Calculations on ZrN (zirconium mononitride) in Fm-3m (constant hydrostatic P = 4 GPa, tension ∥ [111], other σ_ij relaxed, σ and ε referenced to the state under P alone) with r²SCAN yield a ΔH at tensile strain ε = 1% of 1.2 meV per atom, a ΔH at tensile strain ε = 2.5% of 7.7 meV per atom, a ΔH at tensile strain ε = 5% of 30.4 meV per atom, a ΔH at tensile strain ε = 7.5% of 67.8 meV per atom, a ΔH at tensile strain ε = 10% of 119.6 meV per atom and a ΔH at tensile strain ε = 12.5% of 185.1 meV per atom.
Calculations on an O atom (bonded to 3 In and 1 Zn; 2.82 Å from the defect) at an O vacancy holding two H (charge +2; as one H on metal and a hydroxyl; the missing O was bonded to 3 In and 1 Zn; nearest metals Zn at 1.9 Å, In at 2.1 Å, In at 2.2 Å, Ga at 3.7 Å and In at 3.8 Å) in amorphous In-Ga-Zn oxide (In:Ga:Zn = 2:1:2) with r²SCAN (remark: such values missed their lab check; a learned potential made the glass) yield an oxygen-17 quadrupolar coupling C_Q of -3.30 MHz and a η (EFG) of 0.36.
With G0W0@ωB97X-D3(BJ)//ωB97X-D3(BJ), we obtain for gaseous SiF4(NH3) (name: amminetetrafluorosilicon) (remark: not checked against measurements) an electron binding energy of occupied level 9, numbered downward from the highest with degenerate levels taken together of 20.1 eV, an electron binding energy of occupied level 10, numbered downward from the highest with degenerate levels taken together of 30.2 eV, an electron binding energy of occupied level 11, numbered downward from the highest with degenerate levels taken together of 36.3 eV and an electron binding energy of occupied level 12, numbered downward from the highest with degenerate levels taken together of 37.5 eV.
With HSE, we obtain for Cl at an interstitial site in a-InGaZnO4 (remark: a learned potential made the glass; not checked against measurements; a lower hop is often missed; one hop doesn't show how mobile it is) a site-to-site σ of the lowest single-hop barrier, Cl moving in charge state -1 of 0.67 eV.
Calculations on interstitial Zn in V2AlC in P63/mmc with r²SCAN yield an atomic magnetic moment of zinc of 0 μ_B, a relaxation volume of 13.4 Å³, a nearest Zn–Al separation of 2.19 Å and a nearest Zn–V separation of 2.69 Å.
Calculations on Y-doped InGaZnO4 (R3m, 11.1% of Zn sites substituted, 1.4×10²¹ cm⁻³) (gallium and zinc occupying different crystal layers, neutral dopant superlattice, r2SCAN cell parameters of the undoped host, SOC excluded) with LAK on r²SCAN geometries (remark: the same calculation in HSE06 missed its lab check) yield an optical bandgap increase with E_F raised rigidly in the undoped host bands to give the same electron count of 1.323 eV, an optical mass m_opt of the unperturbed host bands filled to the same electron concentration of 0.466 m_e and a bare plasma energy for the same number of electrons in the rigid bands of the undoped host of 2.01 eV.
With PBEsol ΔSCF on r²SCAN+rVV10 geometries, we obtain for an O atom (in C3H7O; bonded to C, and to Ga of the surface) of reacted iPrOH (split into C3H7O (on Ga) and H (on N)) on clean (10-10) surface of GaN (1.01 nm⁻² coverage) (remark: its lab check passed, but had no case like this; other products may be lower) a binding energy E_b of the oxygen 1s level with respect to the vacuum level of the surface without adsorbates (calibrated to one measured line) of 535.43 eV.
With HSE06-D3(BJ)//r²SCAN+rVV10 with a CCSD(T) cluster correction, we obtain for the etch step FNO(g) → F (held as an anion, near the surface but with no covalent bond to it) + NO (near the surface, with no covalent bond to it), with none of the surface's bonds parted, where the NO is held as a cation (the first reaction of FNO near the Si-Si back bond of (*Si)2(*SiCl)SiCl) on Si(100)-2×1 with the dangling bond of every dimer atom saturated by one Cl (simulation box with 1.18 nm² in-plane area) (remark: not checked against measurements) an E_ads = E(surface + reactant) − E(surface) − E(reactant) of -0.04 eV and a reaction energy from separated reactants to product of -0.03 eV.
With HISS, we obtain for oxygen vacancy (V_O) close to the interface between amorphous ZrO2 and amorphous SiO2 (a-ZrO2 side, 4.7 Å from interface 2, site with 2 Zr nearest neighbors) (remark: one site in one model; shallow levels aren't counted; includes a wider rearrangement of the stack; a lower structure may be missing) a stable charge state q at E_F = E_V (amorphous ZrO2) of 2 e and a stable charge state at the CBM of amorphous ZrO2 of 0.00 e.
With r²SCAN ΔSCF, we obtain for the (La_Al–Ge_Al) defect complex in sapphire (aluminum oxide) (charge +1, atom: O with 3 Al at 1.88 to 2.00 Å and 1 Ge at 1.89 Å, 1.9 Å from the defect) (remark: such values missed their lab check) an O 1s core-level shift (CLS) referenced to the ideal bulk crystal of 0.60 eV, an initial-state contribution to the O 1s core-level shift relative to the perfect crystal of 0.93 eV and a final-state contribution to the O 1s core-level shift relative to the perfect crystal of -0.33 eV.
With r²SCAN, we obtain for an O atom (bonded to 1 In, 1 Ga and 2 Zn; 2.82 Å from the defect) at an O vacancy holding one H (charge -1; as H on metal; the missing O was bonded to 2 In and 1 Ga; nearest metals Ga at 2.0 Å, In at 2.4 Å, In at 2.4 Å, Zn at 3.1 Å and Ga at 3.1 Å) in amorphous In-Ga-Zn-O (In:Ga:Zn = 2:1:3) (remark: not checked against measurements; a learned potential made the glass; it may ionize in a larger cell; metals trap two of the electrons, and in HSE06 such forms are almost never as stable as charge +1; includes a lasting rearrangement of the glass; without the cell's charged background, about 0.2 eV higher per unit of positive charge; with the core hole its sign may differ) an O 1s BE shift (initial state only) vs. mean O BE of the defect-free film of -0.50 eV and a defect-induced initial-state shift in the O 1s binding energy of the same atom of 0.11 eV.
With harmonic transition-state theory on r²SCAN+rVV10//rev-vdW-DF2, we obtain for the reaction Cu(hfac)(vtms)* → Cu(CF3C(O)CC(CF3)O)(vtms)* + H* on Al-terminated θ-CuAl2(001) precovered with 13.7 H per nm² (1.83 nm² cell, hfac: hexafluoroacetylacetonate, vtms: vinyltrimethylsilane, SiC5H12) (remark: the same calculation in rev-vdW-DF2 missed its lab check on clean surfaces' barriers; the surface itself rearranges; the layer rearranges into a higher form than its reference, and a lower one may exist; it may split as it lands; the barrier may be far too high, as the path may not begin at the reactant's lowest pose; may include a further rebuilding of the surface; may be too fast, as any rise to the separated fragments isn't counted) a log10(k_f/s⁻¹) at 200 °C of -20.4, a log10(k_f/s⁻¹) at 300 °C of -14.5 and a log10(k_f/s⁻¹) at 400 °C of -10.4.
Calculations on a neutral Te atom on Ge's site in H-passivated Ge(110) (slab model with a 1.36 nm² lateral cell) with HSE06-D3(BJ)//r²SCAN+rVV10 (remark: r2SCAN+rVV10 missed its lab check) yield a surface segregation energy from the 6th atomic layer, negative if favorable of -1.36 eV, a segregation energy from the sixth atomic layer to the third atomic layer, negative if favourable of 0.02 eV, a segregation energy from the sixth to the fourth atomic layer, negative if favourable of -0.01 eV and an E_seg, sixth layer → top layer, with the top-site H released as ½ H2 gas (negative = favourable) of -1.77 eV.
Calculations on few-layer WSe2 (N = 6) with AbA BcB AbA CaC AbA BcB stacking (stacking written from the bottom layer up, anion sites capitalized) with LDA (remark: not checked against measurements) yield an average electrostatic potential at the atoms of layer 2 relative to those of layer 1 (layers numbered from the bottom) of -49.7 mV, an average electrostatic potential at the atoms of layer 3 relative to those of layer 2 (layers numbered from the bottom) of 62.6 mV, an average electrostatic potential at the atoms of layer 4 relative to those of layer 3 (layers numbered from the bottom) of 63.5 mV, an average electrostatic potential at the atoms of layer 5 relative to those of layer 4 (layers numbered from the bottom) of -63.7 mV and an average electrostatic potential at the atoms of layer 6 relative to those of layer 5 (layers numbered from the bottom) of -78.2 mV.
Calculations on the etch step (*N)2SiF2 + HF(g) + HF(g) → (*N)SiF3 + *NH + HF(g) (HF breaking the Si-N back bond, with a second HF as the proton's relay; once the site has reacted with 1 HF) on amorphous Si3N4 substrate covered with NH2 at 4.3 per nm² and NH at 4.3 per nm² (site: Si, initial bonds: F 1.59 Å, F 1.61 Å, N 1.73 Å, N 1.75 Å, bond broken: 1.73 Å, cell area: 1.16 nm²) with rev-vdW-DF2//r²SCAN+rVV10 (remark: not checked against measurements; a better way to the gas may need less; its edge-sharing tetrahedra may be unusually reactive; one patch of a glass that a learned potential made; one site of one small amorphous model; the surface is metastable, as it has a lower form) yield a desorption energy E_des of the volatile product of 0.75 eV.
With DD-PBE0 on HSE06 geometries, we obtain for the (V_O–Si_Hf) defect complex in HfZrO4 (HZO) in Pc (polar orthorhombic phase, Hf and Zr in alternate (001) planes, charge +1, spin 1/2, on the O site with 2 Hf and 2 Zr at a mean 2.19 Å, about C1 symmetry, nucleus: Hf with 6 O at 2.02 to 2.28 Å, with the most spin) (remark: this charge is never the stable one) a Voronoi spin population of the atom of 0.270 electrons.
Calculations on the band of the antisymmetric Ru-C stretch of CH bonded to two C and Ru (mixed with the skeletal bend at Ru bonded to 10 C; skeletal bend at C bonded to three C and Ru; the higher in wavenumber of 2 such; one mode per cell) at the reacting site after the step Ru(EtCp)2 → C14H17Ru* + H* (Ru(EtCp)2 dissociates at a C-H bond of an ethyl's CH3) on Ir(111) with 0.25 ML of O in fcc hollows, (2×2) (computational cell 1.0 nm² in area) with GGA-PBEsol (remark: not checked against measurements; the product may have lower forms) yield an infrared intensity per cell for polarization perpendicular to the surface of 1.6 km/mol.
With r²SCAN+rVV10, we obtain for the etch step (*O)3SiF + HF(g) + H2O(g) → (*O)2SiF2 + *OH + H2O(g) (HF breaking the Si-O back bond, with H2O as the proton's relay) on non-crystalline SiO2 with free OH at an areal density of 1.4 nm⁻² (1.45 nm² slab cell, reaction at the Si with starting bonds of 1.58 Å to F and 1.63, 1.63 and 1.65 Å to O, of which the 1.65 Å one is cleaved) (remark: one patch of a glass that a learned potential made; one site of one small amorphous model; other bonds change too; the surface is metastable, as it has a lower form) a slab HOMO energy vs. vacuum after reaction, with any gas-phase product removed of -7.83 eV, a lowest unoccupied energy level of the slab relative to vacuum after the reaction step and removal of any gaseous product of -1.99 eV and a change in supercell dipole along the outward surface normal, from the pre-reaction surface to the post-reaction surface free of gaseous products of -0.03 e Å.
With transition-state theory with Eckart tunneling on ωB97M-V//ωB97X-D3(BJ), we obtain for the gas-phase protolysis SiH2I2 + HBr → SiHBrI2 + H2 (remark: this method missed its lab check on rates) a log₁₀ of the second-order rate constant (cm³ molecule⁻¹ s⁻¹) in the infinite-pressure limit at 100 °C of -34.9, a log₁₀ of the second-order rate constant (cm³ molecule⁻¹ s⁻¹) in the infinite-pressure limit at 200 °C of -30.3, a log₁₀ of the second-order rate constant (cm³ molecule⁻¹ s⁻¹) in the infinite-pressure limit at 300 °C of -27.2 and a log₁₀ of the second-order rate constant (cm³ molecule⁻¹ s⁻¹) in the infinite-pressure limit at 400 °C of -25.0.
Calculations on the gas-phase conversion of NiClI to NiI2 via protonolysis by HI with release of HCl with ωB97X-D3(BJ) yield a Ni–Cl bond distance (reacting bond, first reactant) of 2.07 Å, a Mayer's bond order for the reacting nickel-chlorine bond in the first-listed reactant of 1.13, a Hirshfeld charge q_Ni in reactant 1 of 0.34 e, a length of the reacting H–I bond in the second reactant of 1.61 Å and a Mayer's bond order for the reacting hydrogen-iodine bond in the second-listed reactant of 0.99.
Calculations on an O atom (bonded to 3 Ga; 3.76 Å from the defect) at interstitial H (charge +1; as a hydroxyl; nearest metals Ga at 2.4 Å, Ga at 2.4 Å, Zn at 2.6 Å, Zn at 2.7 Å and In at 2.8 Å) in amorphous In-Ga-Zn-O (In:Ga:Zn = 1:2:1) with r²SCAN (remark: such values missed their lab check; a learned potential made the glass) yield an oxygen-17 quadrupolar coupling C_Q of 6.30 MHz and a η (EFG) of 0.26.
With DD-PBE0 on HSE06 geometries, we obtain for the Se_C defect in cubic diamond (carbon) (charge +1, spin 1/2, about Cs symmetry, nucleus: C with 4 C at 1.52 to 1.56 Å, 2.46 Å from the atom with the most spin) a ¹³C isotropic hyperfine parameter a_iso of 42.2 MHz, an axial component b of the carbon-13 hyperfine tensor (A∥ = a + 2b) of 0.76 MHz and a Voronoi spin population of the atom of 0.024 electrons.
With HSE06 on r²SCAN+rVV10 geometries, we obtain for Pbcn-phase HfO2 with In substituting 6.25% of the cations, compensated by O vacancies at 1.56% of O sites (epitaxial constraint: polar phase (001), biaxial strain -2%, orientation of lowest energy for this phase, 1 SQS, Hf30In2O63) (remark: not checked against measurements) a ΔE relative to the polar Pca2_1 film of -28.4 meV per formula unit.
With rev-vdW-DF2, we obtain for Zr adsorbed on free-standing single-layer h-BN a stable charge state at midgap Fermi level of 0.00 e.